DFT results

amorphous indium zinc oxide with an atomic In:Zn ratio of 2:1, In atom (bonded to 5 O; 2.74 Å from the defect) at interstitial H (charge -1; as a hydroxyl; nearest metals Zn at 2.3 Å, In at 2.5 Å, In at 2.7 Å, In at 2.8 Å and In at 2.9 Å)
functional: HSE06 on r²SCAN geometries
remark: such values missed their lab check, which had only other elements; a learned potential made the glass; it may ionize in a larger cell; metals trap two of the electrons, and in HSE06 such forms are almost never as stable as charge +1
QCC C_Q for In-115: -212 MHz

In₂O₃ with an amorphous structure, In atom (bonded to 6 O; 3.37 Å from the defect) at an O vacancy (charge +2; the missing O was bonded to 3 In; nearest metals In at 2.2 Å, In at 2.4 Å, In at 2.6 Å, In at 3.0 Å and In at 3.4 Å)
functional: HSE06 on r²SCAN geometries
remark: such values missed their lab check, which had only other elements; a learned potential made the glass
QCC C_Q for In-115: 157 MHz

amorphous indium zinc oxide with an atomic In:Zn ratio of 5:1, In atom (neighbours O at 2.15, 2.18, 2.19 and 2.19 Å; H at 1.84 Å; nearest metal Zn at 2.86 Å; 1.84 Å from the defect) at an O vacancy holding one H (charge -1; as H on metal; the missing O was bonded to 4 In; nearest metals In at 1.7 Å, In at 2.4 Å, In at 2.4 Å, In at 2.8 Å and Zn at 3.4 Å)
functional: DFT (r2SCAN)
remark: such values missed their lab check, which had only other elements; a learned potential made the glass; metals trap two of the electrons, and in HSE06 such forms are almost never as stable as charge +1
QCC C_Q for In-115: 298 MHz
quadrupole asymmetry parameter η: 0.39

amorphous oxide with a metal composition of In:Ga:Zn = 4:1:1, In atom (bonded to 5 O; 3.15 Å from the defect) at interstitial H (charge -1; as H on metal; nearest metals Ga at 1.6 Å, In at 2.8 Å, In at 3.1 Å, In at 3.3 Å and Ga at 3.3 Å)
functional: DFT (r2SCAN)
remark: such values missed their lab check, which had only other elements; a learned potential made the glass; usually not the lowest form at this charge; the sign means little, as η is near 1
QCC C_Q for In-115: -172 MHz
quadrupole asymmetry parameter η: 0.95

amorphous oxide with a metal composition of In:Ga:Zn = 3:1:1, In atom (bonded to 7 O at 2.13 to 2.62 Å), sample 7, generated by quenching, no defect introduced
functional: r²SCAN with semicore states
remark: such values missed their lab check, which had only other elements; a learned potential made the glass
QCC C_Q for In-115: -183 MHz

amorphous indium gallium oxide with an atomic In:Ga ratio of 1:2, In atom (bonded to 5 O; 3.94 Å from the defect) at interstitial H (charge +1; as a hydroxyl; nearest metals Ga at 2.3 Å, Ga at 2.4 Å, In at 2.8 Å, Ga at 3.0 Å and Ga at 3.0 Å)
functional: DFT (r2SCAN)
remark: such values missed their lab check, which had only other elements; a learned potential made the glass; the sign means little, as η is near 1
QCC C_Q for In-115: -263 MHz
quadrupole asymmetry parameter η: 0.97

amorphous oxide with a metal composition of In:Ga:Zn = 2:1:1, In atom (bonded to 6 O at 2.14 to 2.33 Å), sample 8, generated by quenching, no defect introduced
functional: r²SCAN with semicore states
remark: such values missed their lab check, which had only other elements; a learned potential made the glass
QCC C_Q for In-115: 231 MHz

amorphous indium gallium oxide with an atomic In:Ga ratio of 2:1, In atom (bonded to 5 O; 3.64 Å from the defect) at an O vacancy (charge +2; the missing O was bonded to 2 In and 1 Ga; nearest metals Ga at 2.1 Å, In at 2.3 Å, In at 2.4 Å, In at 3.4 Å and In at 3.6 Å)
functional: LAK on r²SCAN geometries
remark: such values missed their lab check, which had only other elements; a learned potential made the glass
QCC C_Q for In-115: -268 MHz